Calculations on a sheet of BrO3 with vdW-DF-C09 yield an ionization energy of 8.14 eV.